First-principles data

MACE-MPA-0 (machine-learned potential) run on Zr₂Zn₃Al₃ (Pmmm, #47), Ti on the Zr site (Ti_Zr), 1 in 8 finished: substitution energy = 0.45 eV
DFT-LDA run on Ga₄NAs₂Sb (I4̄2m, #121), Ge on the N site (Ge_N), 1 in 4 (remark: doubtful: it includes the strain energy of another functional's geometry) finished: substitution energy = 1.57 eV
r2SCAN meta-GGA run on Ta₂CrB₆ (P6/mmm, #191), P on the B site (P_B) (site 1 of 2), 1 in 24 finished: substitution energy = 4.63 eV
r2SCAN meta-GGA run on TiPdGe (P6̄2m, #189), Fe on the Pd site (Fe_Pd), 1 in 9 finished: substitution energy = 0.63 eV
r2SCAN meta-GGA run on rutile tin(IV) oxide, Mo on the Sn site (Mo_Sn), 1 in 8 (remark: doubtful) finished: substitution energy = -0.14 eV
DFT (PBEsol) run on Hf₄Pt₃Au (Pm, #6), Hg on the Au site (Hg_Au), 1 in 4 finished: substitution energy = 1.00 eV
rVV10 run on NbW₃S₆Te₂ (P3m1, #156), I on the S site (I_S) (site 2 of 6), 1 in 18 finished: substitution energy = 1.14 eV
PET-MAD-S 1.6 (machine-learned potential) run on BaAu2AlSn (Cmme), Ge substituting for Sn, 1 in 6 finished: substitution energy = 0.44 eV
WC run on CrPO₅ (Cc, #9), W on the Cr site (W_Cr), 1 in 4 (remark: doubtful: it includes the strain energy of another functional's geometry) finished: substitution energy = -1.73 eV
r2SCAN+rVV10 run on CsMnF₄ (P4/n, #85), Zn on the Mn site (Zn_Mn), 1 in 4 finished: substitution energy = 1.91 eV
r2SCAN+SOC run on Zr₃Al₂ (P4₂/mnm, #136), Hf on the Zr site (Hf_Zr) (site 2 of 3), 1 in 24 finished: substitution energy = 0.16 eV
r2SCAN meta-GGA run on SnSi11 (Pm), B substituting for Si (site 6 of 11), 1 in 22 finished: substitution energy = 0.95 eV
HSE06 hybrid DFT run on Cs₂PbCrCl₆ (I4/m, #87), Bi on the Pb site (Bi_Pb), 1 in 4 (remark: doubtful: it includes the strain energy of another functional's geometry) finished: substitution energy = 1.94 eV
r2SCAN+rVV10 run on In₃Ga₃As₅Sb (Pmm2, #25), Pb on the In site (Pb_In) (next to 4 As), 1 in 6 (remark: doubtful) finished: substitution energy = 1.37 eV
optB88-vdW run on Mg₃Ir₂ZnSi₂ (P3m1, #156), Mn on the Mg site (Mn_Mg) (next to 4 Ir, 4 Mg and 3 Si), 1 in 12 (remark: doubtful: it includes the strain energy of another functional's geometry) finished: substitution energy = 1.00 eV
HSE06 hybrid DFT run on Ba₂SrS₃ (P3̄m1, #164), La on the Ba site (La_Ba), 1 in 18 (remark: doubtful: it includes the strain energy of another functional's geometry) finished: substitution energy = 0.24 eV